Calculated properties

r2SCAN+rVV10 run on Os2YSi2(001) surface (space group #139), a different cut finished: surface energy per unit area = 2.01 J/m^2
PBEsol run on CaCdSi (space group P63/mmc) finished: atomic volume = 22.4 A^3/atom
r2SCAN+rVV10 run on CsRu2Sb2 (space group I4/mmm) finished: atomic volume = 27.5 A^3/atom
r2SCAN+rVV10 run on Cd4CaCl10 (space group #166) finished: calculated E_gap = 4.15 eV
PBE run on Si dimer terminated by H on the left atom and NH2 on the right at a strain of +0.5% finished: destabilization energy from strain and crowding = 0.06 eV per dimer, IE = 4.06 eV
r2SCAN run on TmPdGa2 (space group Cmcm) finished: ρ = 9.67 g/cm3, energy relative to the most stable decomposition products = -37 meV/atom, total DOS at the Fermi energy = 0.37 per eV per atom
PBEsol run on MgO: MgO with 2 B and 1 H added, and 2 Mg removed, in charge state +1, structure f6eee2 finished: energy relative to the initial configuration = -0.33 eV
Tsu-Esaki tunnelling with the PBEsol/HSE06 barrier and PBEsol band mass run on NbC/HfO2(2.8 nm)/SiO2(0.6 nm) MOS structure whose oxygen plane contains 1 N finished: log10 gate leakage = -4.27 A/cm²
r2SCAN run on Ac2PdO4(101) surface (space group #139) finished: surface energy per unit area = 0.99 J/m^2
PBEsol run on Si: the Si(001) surface with 1 O, 1 Si and 1 H added, structure d95415 finished: energy relative to the initial configuration = -0.28 eV
vdW-DF-cx run on BaGeCl4 (space group #15) finished: formation energy per atom = -1.84 eV per atom
r2SCAN+rVV10 run on Ta2KAsS2 (space group #194) finished: atomic volume = 18.9 A^3/atom
r2SCAN run on Al2Ti5C4 (space group #166) finished: atomic volume = 12.5 A^3/atom
r2SCAN run on Sc2Ba3O5I2 (space group #139) finished: formation energy per atom = -3.12 eV per atom
r2SCAN run on PdSr2BaO5 (space group #71) finished: formation energy per atom = -2.25 eV per atom
r2SCAN run on CdAg(210) surface (space group #221) finished: surface energy per unit area = 0.93 J/m^2